Simulation summary

* RbHgGeF6 (space group I4/mmm): HSE06 formation energy -2.3 eV/atom
* NiAuZn (space group P4mm): r²SCAN formation energy -0.1 eV/atom
* PdCl4 (space group Cmmm): r2SCAN+rVV10 formation energy -0.5 eV/atom
* β-AgI (space group P63mc): r²SCAN formation energy -0.3 eV/atom [expt.: formation enthalpy -61.8 kJ/mol (iodargyrite, 298 K)]
* Li3Cu2Be (space group P4/mmm): r²SCAN formation energy 0.0 eV/atom
* Cs4BrF2 (space group R-3m): r2SCAN+rVV10 formation energy -2.2 eV/atom
* WTe2Br (space group Pmmn): r2SCAN+rVV10 formation energy -0.1 eV/atom
* KNbNiAs2 (space group I-4m2): r2SCAN+rVV10 formation energy -0.6 eV/atom
* Y8C3I9 (space group C2/m): r2SCAN+rVV10 formation energy -1.2 eV/atom
* Sc2Se2S (space group Immm): r2SCAN+rVV10 formation energy -2.0 eV/atom
* ScMo2 (space group Fd-3m): r²SCAN formation energy 0.0 eV/atom
* Cs2Pb2O3 (space group Pmmn): r2SCAN+rVV10 formation energy -1.4 eV/atom
* Ca2ZnH6 (space group Fm-3m): r²SCAN formation energy -0.4 eV/atom
* LaB2N3 (space group P63/mcm): r²SCAN formation energy -1.5 eV/atom
* Pd3HgPbS2 (space group R-3m): PBEsol formation energy -0.4 eV/atom
* BiCuSn4Te6 (space group P63): r²SCAN formation energy -0.2 eV/atom
* NaSbTe2 (space group P63/mmc): r²SCAN formation energy -0.5 eV/atom
* Ga2O3 (space group P-3m1): HSE06 formation energy -1.8 eV/atom [expt.: Ga2O3 (C2/m): formation enthalpy -2.219 eV/atom (298 K, combustion)]
* Nb5Se4 (space group I4/m): r2SCAN+rVV10 formation energy -0.8 eV/atom
* CuCd2AlTe4 (space group I-42m): HSE06 formation energy -0.5 eV/atom
* Be (space group P63/mmc): r2SCAN+rVV10 formation energy 0.0 eV/atom
* NaCuMnS2 (space group P3m1): r2SCAN+rVV10 formation energy -1.0 eV/atom
* Cs2(NO2)Cl (space group Pmc21): HSE06+D3 formation energy -1.4 eV/atom
* Re4Tc (space group R-3m): r²SCAN formation energy 0.0 eV/atom